Crystal & Space group & System & Functional & Remark & ¹⁴N isotropic hyperfine coupling constant [MHz] & Dipolar hyperfine coupling T of ¹⁴N (A∥ = A$_{iso}$ + 2T) [MHz] & ¹⁴N quadrupole coupling constant e²qQ/h [MHz] & Electric field gradient asymmetry parameter & Voronoi atomic spin population ρ [electrons] & Local s-channel spin population (PAW-sphere projection) [electrons] \\
\hline
beta-silicon nitride & P6$_{3}$/m & N vacancy, charge +2, spin 1/2, on the N site with 3 Si at a mean 1.73 Å, about Cs symmetry, nucleus: N with 3 Si at 1.68 to 1.76 Å, 1.68 Å from the atom with the most spin, mean of 4 alike & HSE06 & this charge is never the stable one & 4.46 & 1.20 & -2.19 & 0.26 & 0.022 & 0.002 \\